DFT results

| Formula | Space group | System | Theory | Electron affinity χ [eV] |
|---|---|---|---|---|
| Y3CuO6 | P-1 | (110) surface, 8.6 Å film | DFT (PBEsol) | 4.8 |
| Rb2TeO2F4 | - | (110) film, about 10 Å thick ({10-10} on the underlying hexagonal axes), with K for the outermost Rb | DFT (PBEsol) | 3.0 |
| AgF2 | #60 | (010) surface, 5.3-Å-thick slab | hybrid DFT (HSE06) | 7.6 |
| Hf2SnS5Se | - | 2D sheet | DFT (LDA) | 5.8 |
| SrGaAlSe4 | #125 | (100) surface, 3.8-Å-thick slab | DFT (r2SCAN) | 3.1 |
| YTiF6 | #225 | (001) surface, 8.2-Å-thick slab | DFT (r2SCAN) | 3.4 |